Simulation summary

We ran MACE-MPA-0 (machine-learned potential) on brownmillerite-type Sr2In2O5 (+0.8% [100] uniaxial strain) and found that its energy difference ΔE with respect to the unstrained lattice is 0.285 meV atom⁻¹ and its applied uniaxial stress (σ > 0 for tension) is 0.711 GPa.

When thortveitite-type indium germanate (-0.5% [001] uniaxial strain) is calculated with GGA-PBEsol, the energy difference ΔE with respect to the unstrained lattice is 0.167 meV atom⁻¹ and the applied uniaxial stress (σ > 0 for tension) is -0.656 GPa.

When a nanosheet of Ta3S5Te (+1% in-plane biaxial strain) is calculated with PET-OMat-S (machine-learned potential), the energy difference ΔE with respect to the unstrained lattice is 2.053 meV atom⁻¹ and the avg. in-plane σ_2D (tension > 0) is 0.941 N/m.

We ran MACE-MPA-0 (machine-learned potential) on a nanosheet of TiSeTe (uniaxial strain ε_xx = +1%, x ∥ shortest lattice vector) and found that its energy difference ΔE with respect to the unstrained lattice is 0.618 meV atom⁻¹ and its uniaxial stress (tension positive) is 0.509 N/m.

When monoclinic zirconium titanate (Pc) (-3.6% biaxial strain in (010), no Poisson relaxation) is calculated with CHGNet 0.3.0 (machine-learned potential), the energy difference ΔE with respect to the unstrained lattice is 37.58 meV atom⁻¹ and the ⟨σ_∥⟩ (tension positive) is -16.41 GPa.

We ran GGA-PBE on tetragonal CdZn2Te3 (I-4m2) (shear strain of +1.5% between the [001] and [110] directions) and found that its energy difference ΔE with respect to the unstrained lattice is 0.540 meV atom⁻¹ and its σ_shear is 0.367 GPa.

When tetragonal Ni2Cu (I4/mmm) ((001) in-plane biaxial strain of +2%) is calculated with MEAM (force field), the energy difference ΔE with respect to the unstrained lattice is 5.109 meV atom⁻¹ and the ⟨σ_∥⟩ (tension positive) is 3.530 GPa.

When monoclinic GeSiO4 (P2_1/c) ((010) in-plane biaxial strain of +2.4%) is calculated with PET-MAD-S 1.6 (machine-learned potential), the energy difference ΔE with respect to the unstrained lattice is 15.51 meV atom⁻¹ and the ⟨σ_∥⟩ (tension positive) is 11.94 GPa.

We ran PET-OMat-S (machine-learned potential) on trigonal lanthanum oxyselenide (P-3m1) ((0001) in-plane biaxial strain of -1%) and found that its energy difference ΔE with respect to the unstrained lattice is 2.178 meV atom⁻¹ and its ⟨σ_∥⟩ (tension positive) is -1.662 GPa.

We ran PBE+D4 on monoclinic InGaO3 (-1.5% [010] uniaxial strain) and found that its energy difference ΔE with respect to the unstrained lattice is 1.932 meV atom⁻¹ and its applied uniaxial stress (σ > 0 for tension) is -3.277 GPa.

When rhombohedral Cs2LiLuCl6 (R-3m) (+2.4% uniaxial deformation along [11-20], cell otherwise fixed) is calculated with CHGNet 0.3.0+D3(BJ) (machine-learned potential), the energy difference ΔE with respect to the unstrained lattice is 1.689 meV atom⁻¹ and the applied uniaxial stress (σ > 0 for tension) is 0.759 GPa.

We ran GGA-PBE on monoclinic In7AlN8 (Pm) ((001) in-plane biaxial strain of -1%) and found that its energy difference ΔE with respect to the unstrained lattice is 2.593 meV atom⁻¹ and its ⟨σ_∥⟩ (tension positive) is -2.597 GPa.

When monoclinic Li4InVO6 (Cm) (+1% biaxial strain in (001), no Poisson relaxation) is calculated with GGA-PBEsol, the energy difference ΔE with respect to the unstrained lattice is 0.666 meV atom⁻¹ and the ⟨σ_∥⟩ (tension positive) is 1.316 GPa.

We ran PET-OMat-S (machine-learned potential) on tetragonal Sc3V3Tl2C2 (P-4m2) ((110) in-plane biaxial strain of +0.5%) and found that its energy difference ΔE with respect to the unstrained lattice is 0.591 meV atom⁻¹ and its ⟨σ_∥⟩ (tension positive) is 1.153 GPa.

When orthorhombic ZrTaC2 (Pmm2) ((010) in-plane biaxial strain of +1%) is calculated with MACE-MPA-0 (machine-learned potential), the energy difference ΔE with respect to the unstrained lattice is 3.543 meV atom⁻¹ and the ⟨σ_∥⟩ (tension positive) is 4.470 GPa.

We ran GGA-PBEsol on HfZr2NbO8 (P-4m2) (+3% uniaxial strain along [100], other dimensions held) and found that its energy difference ΔE with respect to the unstrained lattice is 10.92 meV atom⁻¹ and its applied uniaxial stress (σ > 0 for tension) is 10.96 GPa.

We ran PET-MAD-S 1.6 (machine-learned potential) on C (Fd-3m) (+3% uniaxial strain along [001]) and found that its energy difference ΔE with respect to the unstrained lattice is 15.39 meV atom⁻¹ and its applied uniaxial stress (σ > 0 for tension) is 29.24 GPa.

We ran DFT-LDA on rhombohedral In2Ga2AlN5 (R3m) (+3% [11-20] uniaxial strain) and found that its energy difference ΔE with respect to the unstrained lattice is 8.423 meV atom⁻¹ and its applied uniaxial stress (σ > 0 for tension) is 8.714 GPa.

We ran PBE+D3(BJ) on tetragonal lithium hydroxide (P4/nmm) (-1.5% [100] uniaxial strain) and found that its energy difference ΔE with respect to the unstrained lattice is 0.538 meV atom⁻¹ and its applied uniaxial stress (σ > 0 for tension) is -1.048 GPa.

We ran rVV10 on TaWO4 (P-6m2) (+1.5% biaxial strain in the (0001) plane, other dimensions held) (remark: doubtful) and found that its energy difference ΔE with respect to the unstrained lattice is 9.892 meV atom⁻¹.

When cubic strontium stannate (Pm-3m) (+1% [001] uniaxial strain) is calculated with rigid-ion Morse (force field), the energy difference ΔE with respect to the unstrained lattice is 1.000 meV atom⁻¹ and the applied uniaxial stress (σ > 0 for tension) is 2.345 GPa.

We ran PET-OMAD-S (machine-learned potential) on α-LiFeO2-type lithium indium oxide (+1% [001] uniaxial strain) and found that its energy difference ΔE with respect to the unstrained lattice is 0.283 meV atom⁻¹ and its applied uniaxial stress (σ > 0 for tension) is 0.766 GPa.

We ran PBE+D3(BJ) on chalcopyrite copper gallium diselenide (I-42d) (+2.4% biaxial strain in (001), no Poisson relaxation) and found that its energy difference ΔE with respect to the unstrained lattice is 10.83 meV atom⁻¹ and its ⟨σ_∥⟩ (tension positive) is 3.092 GPa.

We ran PET-OMAD-S (machine-learned potential) on rhombohedral W2Si3C5 (R3m) (-1% [0001] uniaxial strain) and found that its energy difference ΔE with respect to the unstrained lattice is 1.458 meV atom⁻¹ and its applied uniaxial stress (σ > 0 for tension) is -4.190 GPa.